When the reaction GeH4(g) → GeH3* + H* (dissociative adsorption) at two neighbouring rebonded atoms at a step's foot (bare Si and bare Si) on otherwise H-covered Si(001)-2×1 with rebonded SB steps (4.73 nm² cell) is calculated with transition-state theory on HSE06-D3(BJ)//r²SCAN+rVV10 (remark: r2SCAN+rVV10 missed its lab check on barriers), the log10 of the gas-surface reaction rate in s⁻¹ per free site at a reactant gas pressure of 1 Torr and 400 °C is 4.3, the log10 of the gas-surface reaction rate in s⁻¹ per free site at a reactant gas pressure of 1 Torr and 600 °C is 4.0, the log10 of the gas-surface reaction rate in s⁻¹ per free site at a reactant gas pressure of 1 Torr and 800 °C is 3.9 and the log10 of the gas-surface reaction rate in s⁻¹ per free site at a reactant gas pressure of 1 Torr and 1000 °C is 3.8.